First-principles data

| crystal | system | method | remark | result |
|---|---|---|---|---|
| amorphous mixed oxide of indium, gallium and zinc in the atomic proportions 5:1:3 | H atom (neighbours In at 1.84 Å (which has 4 O), In at 1.91 Å (5 O); nearest O at 2.52 and 2.77 Å) at an O vacancy holding one H (charge 0; as H on metal; the missing O was bonded to 2 In, 1 Ga and 1 Zn; nearest metals In at 2.0 Å, In at 2.0 Å, In at 2.6 Å, In at 3.3 Å and Ga at 3.5 Å) | HSE06 on r2SCAN geometries | a learned potential made the glass; the structure isn't a minimum in HSE06; it may ionize in a larger cell; this form is never the stable one in HSE06 | net s spin on the atom (in its PAW sphere) 0.006 electrons |
| vacuum-separated HfO2 (010) slab containing 8 cation planes and constructed from the non-centrosymmetric orthorhombic structure (space group Pca2_1) | polar axis along c, in-plane lattice parameters relaxed, areas refer to the as-cut cell, clean surfaces | r2SCAN+rVV10 | this method missed its lab check | change from the bulk in the spacing between cation layers 1 and 2 (counted from the surface, mean of both faces) -3.4 %; change from the bulk in the spacing between cation layers 2 and 3 (counted from the surface, mean of both faces) 0.2 %; change from the bulk in the spacing between cation layers 3 and 4 (counted from the surface, mean of both faces) -0.4 %; change from the bulk in the spacing between cation layers 4 and 5 (counted from the surface, mean of both faces) 0.1 % |
| OH adsorbed on Mo(110) precovered with 10.7 F per nm² | 1.12 nm² cell | rev-vdW-DF2 | the layer has a lower arrangement that the search missed | net Bader charge on the adsorbate -0.55 e; work function change on adsorption -0.28 eV; highest harmonic wavenumber of the adsorbate 3580 cm-1 |
| the gas-phase reaction NH3 + SiH(OSiH3)3 → H2 + Si(NH2)(OSiH3)3 | second reactant: a molecular model of a hydride; surface modeled: silica | ωB97X-D3(BJ) | - | H-N distance (reacting bond in the first reactant) 1.01 Å; H-N Mayer bond order (reacting bond in the first reactant) 1.00; Si-H distance (reacting bond in the second reactant) 1.47 Å; Si-H Mayer bond order (reacting bond in the second reactant) 0.97; Hirshfeld charge on the Si at the reaction site in the second reactant 0.56 e |